Calculated properties

Formula	Symmetry	System	Functional	Remark	Result
CsPbBiCl6	P312, no. 149	-	PBEsol+D3(BJ)	doubtful: it includes the strain energy of another functional's geometry	formation energy -1.45 eV/atom
Sc4AuSe3	P2/c, no. 13	v_{Au} (q = 0) defect, calculated in a cell of 32 atoms	r²SCAN	-	avg. 1NN radial relaxation around the defect (+ outward, − inward) -0.013 Å; largest displacement of a host atom 0.064 Å